Simulation summary

Within r2SCAN+rVV10 on rescaled PBEsol geometries, the solute W on the (111) surface of Cu (space group Fm-3m) (unreconstructed, with the A step (close-packed, with a square microfacet), on the vicinal (557) surface with terraces 12.4 Å wide, one W per 7.6 Å of step, with W in place of a step-edge Cu atom) is found to have a magnetic moment of W of 1.6 μB.
Within DFT (r2SCAN), vacancy-assisted W migration in hexagonal Ti$_{5}$Si$_{3}$ (space group P6$_{3}$/mcm) (replacing titanium, with a titanium-site vacancy as its partner) is found to have a magnetic moment of W (at the transition state) of 0.0 μB, a relaxation volume (at the transition state) of 1.3 Å³, a shortest W-Ti distance (at the transition state) of 2.56 Å and a shortest W-Si distance (at the transition state) of 2.58 Å.